Simulation summary

Y2TeI2 [R-3m] / r2SCAN+rVV10 / magnetic moment per atom: 0.0 Bohr magnetons per atom
MgFe2PdO6 [R3] / r2SCAN+U / magnetic moment per atom: 0.0 Bohr magnetons per atom
GeSb4Se4 [P-3m1] / r2SCAN+D4 / magnetic moment per atom: 0.0 Bohr magnetons per atom
Mg2IrTcO6 [P-1] / DFT-r2SCAN / magnetic moment per atom: 0.0 Bohr magnetons per atom
SiPS [Pbam] / DFT-r2SCAN / magnetic moment per atom: 0.0 Bohr magnetons per atom
CsYZnS3 [Cmcm] / r2SCAN+rVV10 / magnetic moment per atom: 0.0 Bohr magnetons per atom
GaSiPSe [R3m] / r2SCAN+rVV10 / magnetic moment per atom: 0.0 Bohr magnetons per atom
Pb2SiAs [P-3m1] / optB86b-vdW / magnetic moment per atom: 0.0 Bohr magnetons per atom
MgSb2 [P43212] / r2SCAN+rVV10 / magnetic moment per atom: 0.0 Bohr magnetons per atom
Cr3Te4 [Pm-3m] / DFT-r2SCAN / magnetic moment per atom: 1.4 Bohr magnetons per atom; vs measured: Cr3Te4 (C2/m): saturation moment per atom 0.857 μB (approximate, printed per Cr atom)
Rb2AsTe2 [C2/m] / DFT-r2SCAN / magnetic moment per atom: 0.0 Bohr magnetons per atom
Be5Si2N6 [C2] / DFT-HSE06 / magnetic moment per atom: 0.0 Bohr magnetons per atom